Computed values

Ba<sub>2</sub>HfSe<sub>4</sub> (No. 11), substitutional Ta impurity at the Hf site, 1 in 4 by DFT-PBEsol → substitutional energy 2.28 eV
HfTaC<sub>2</sub> (No. 166), substitutional Ti impurity at the Hf site, 1 in 7 by PET-OMAD-S (machine-learned potential) → substitutional energy 0.26 eV
double perovskite Ba<sub>2</sub>ScSbO<sub>6</sub>, substitutional P impurity at the O site, 1 in 24 by DFT-r2SCAN → substitutional energy 7.97 eV
La3In5 (Cmcm), Sn substituting for In (site 3 of 3), 1 in 20 by PET-OMAD-S (machine-learned potential) → substitutional energy -0.61 eV
Li<sub>2</sub>InGaSe<sub>4</sub> (No. 82), substitutional Pb impurity at the Ga site, 1 in 5 by r²SCAN+rVV10 → substitutional energy 1.66 eV
MgB4 (Pnma), Bi substituting for Mg, 1 in 8 by MACE-MPA-0 (machine-learned potential) → substitutional energy 3.34 eV
SrNiCuZn (No. 160), substitutional Al impurity at the Zn site, 1 in 8 by vdW-DF2 (remark: doubtful: it includes the strain energy of another functional's geometry) → substitutional energy -0.63 eV
ScF<sub>3</sub> (No. 221), substitutional Br impurity at the F site, 1 in 24 by DFT-HSE06 → substitutional energy 3.93 eV